Holes in trigonal Zn2MgO3 in P-3m1, no. 164 was studied in HSE06 + SOC, where its Seebeck coefficient at 900 K (doping 1e+18 per cm³) equals 901 μV/K, its Seebeck coefficient at 900 K (doping 1e+19 per cm³) equals 703 μV/K, its Seebeck coefficient at 900 K (doping 1e+20 per cm³) equals 505 μV/K and its Seebeck coefficient at 900 K (doping 1e+21 per cm³) equals 309 μV/K.